Simulation summary

[DFT-PBE] Na₂TaNbO₆ in C2, monoclinic: mean interatomic distance between sodium and its 4 nearest neighbouring atoms = 2.361 Å